tetragonal Au4 Ge1 O4 (#86) by GGA-PBEsol (remark: doubtful: two programs disagree under PBEsol) => formation energy from the elements -0.35 eV/atom
Ni6SnTeSe (I4mm), (100) surface, 3.7 Å film by r²SCAN => DOS within ~0.2 eV of EF 1.103 states/eV per atom
cubic Ta1 Ti1 W2 (#216) by r²SCAN => a 6.397 Å
monoclinic In1 S1 Sb1 (#12), two-dimensional (2D) nanosheet, 4-layer slab by r2SCAN+D4 => CBM depth below vacuum 3.85 eV
trigonal Al3 Ru6 Ti2 W1 (#164) by GGA-PBEsol => DOS within ~0.4 eV of EF 0.507 states/eV per atom
trigonal Ag1 Cs2 I6 La1 (#164) by GGA-PBEsol => formation energy from the elements -1.47 eV/atom
tetragonal B2 C2 Sr1 (#140) by LAK => directionally averaged hole effective mass (harmonic mean) 0.508 m₀
YFe2Ge2 (I4/mmm), (100) surface, 3.9 Å film by optB88-vdW (remark: doubtful: it includes the strain energy of another functional's geometry) => E_surf 1.66 J/m2
Y2Rh2Zn (C2/c), (010) surface, 8.0 Å film by SG4 => DOS within ~0.2 eV of EF 0.595 states/eV per atom
hexagonal Al2 P1 Zr6 (#189) by PET-OMat-S (machine-learned potential) => C44 63.33 GPa, Voigt-Reuss-Hill Poisson ratio ν_VRH 0.296, longitudinal sound velocity vl (polycrystalline) 5.576 km/s, transverse elastic wave velocity in the polycrystal 3.002 km/s, Debye temperature (elastic) 365.5 K
rhombohedral strontium zincate (#166) by rigid-ion Morse (force field) (remark: doubtful: it relaxed to a cell whose proportions differ from the given one's by over 8%) => C11 54.09 GPa, C12 22.18 GPa, C13 34.88 GPa, C33 205.2 GPa, C44 -36.29 GPa
hexagonal Ca1 Cu6 Y2(10-10) slab (#191), d_slab = 18.8 Å by HISS => work function 3.53 eV
Ca3Y (P4/nmm), (001) surface, 21.5 Å film by HISS => DOS within ~0.2 eV of EF 0.901 states/eV per atom
orthorhombic Au2 Ge2 La1 Y1 (#44) by r²SCAN => mass density 9.343 g/cm3, average distance from each atom to its closest neighbor 2.751 Å, a 4.409 Å, lattice constant b 16.11 Å, c lattice constant 7.679 Å, mean separation ⟨d⟩ between lanthanum and its 12 closest neighbors 3.267 Å
rhombohedral Mn1 O3 Zr1 (#161), neutral Va_Mn, 40-atom cell, chemical potentials of the pure elements by GGA-PBEsol (remark: doubtful: two programs disagree under PBEsol) => energy of formation 0.58 eV
orthorhombic Au1 Bi1 Na2 (#63), Se_Bi, 1 in every 8 substituted by HSE => computed largest spacing between adjacent energy levels near the Fermi level 0.548 eV, computed HOMO-LUMO gap 0.000 eV